crystal, case, theory, remark, result
PdSe2/WSSe van der Waals heterostructure, -, r2SCAN+rVV10 with HSE06 band edges, -, conduction-band offset (PdSe2 minus WSSe) -0.357 eV
LaIr5 on Si (111), -, r2SCAN with HSE06 band edges, this method failed its lab check, ΦBn 0.55 eV; ΦBp 0.57 eV
P21/c Co2Al9(001) on Fm-3m HfN(100), -, r2SCAN+rVV10, -, work per unit area to separate the interface into two free surfaces 2.32 J m-2; shortest film–substrate distance 1.98 Å; Φ(Co2Al9) − Φ(HfN) 2.26 eV
TaB2 (0001)/PdCu3 (111) interface, -, r2SCAN+rVV10, -, work per unit area to separate the interface into two free surfaces 4.51 J m-2; shortest film–substrate distance 2.51 Å; Φ(TaB2) − Φ(PdCu3) 0.02 eV
YNi3 on 4H-SiC (000-1), -, r2SCAN with HSE06 band edges, this method failed its lab check, ΦBn 1.10 eV; ΦBp 2.04 eV
Pd host with Al solute at T = 800 K, -, r2SCAN meta-GGA, -, ΔG_seg at grain boundaries -0.271 eV; E_seg at the most stable site -0.602 eV; change in crystal volume due to one solute atom -1.951 Å³
AlP0.125As0.875/AlAs interface (substrate: AlAs(001)), -, HSE06 + SOC, -, conduction-band offset (AlAs minus AlP0.125As0.875) 0.077 eV; valence-band offset (AlP0.125As0.875 minus AlAs) -0.036 eV; calculated band gap of AlP0.125As0.875 1.951 eV; calculated band gap of AlAs 1.992 eV
Fd-3m La2Hf2O7(110) on P21/m PbTi3O7(100), -, r2SCAN+rVV10, -, work per unit area to separate the interface into two free surfaces 1.33 J m-2; shortest film–substrate distance 1.86 Å; interface dipole -0.30 eV
HfN on 3C-SiC(110), -, r2SCAN meta-GGA, -, interfacial energy per unit area (γ_int) 1.67 J m-2
Pt dopant on the interfacial Ni site of the NiSi(001)/Si(001) contact, 1.12×10¹⁴ per cm², HSE06 hybrid DFT, the contact is strongly strained; an idealized interface; the same calculation in r2SCAN failed its lab check, "impurity energy on the Ni sublattice in the first atomic plane of NiSi, referenced to the principal interfacial site 0.07 eV; energy on the substitutional site in the first atomic layer of Si relative to the main interface site 0.11 eV; relative energy E_rel at the nickel site in the 4th atomic plane of NiSi (main interface site as reference) 0.00 eV; energy for Ni-site substitution in the NiSi interior with respect to the main interfacial site 0.28 eV"
PtSi (100) on PtP2 (100), -, r2SCAN+rVV10 with HSE06 band edges, this method failed a lab check: a barrier's change between two metals on one substrate, ΦBn 0.98 eV; ΦBp 0.78 eV
AgGaTe2 (101)/CuInO2 (01-12), -, r2SCAN+rVV10 with HSE06 band edges, -, valence-band offset (AgGaTe2 minus CuInO2) 0.60 eV; conduction-band offset (AgGaTe2 minus CuInO2) -0.03 eV
4H-SiC–Y0.6Er0.4O1.5 interface, -, r2SCAN meta-GGA, a learned potential made the glass, dielectric film density 6.437 g/cm³; ε_inf (insulator) 3.768
Ru (11-20)–ML WSSe (S side down) interface, -, r2SCAN+rVV10, -, unrelaxed work of separation W_sep 1.718 J m-2; interlayer distance 2.065 Å; contact work function 4.441 eV; vacuum-level shift ΔE_vac upon sheet adsorption -0.368 eV
Ba2ZnO3 (001)/tetragonal PbTiO3 (100) interface, -, r2SCAN+rVV10, -, work per unit area to separate the interface into two free surfaces 2.32 J m-2; shortest film–substrate distance 1.84 Å; interface dipole -1.83 eV
Bi (01-12)–ML TiS3 interface, -, r2SCAN+rVV10 with HSE06 band edges, "this method failed a lab check: a barrier's change between two contacts, against spectra", ΦBn 0.245 eV; ΦBp 0.87 eV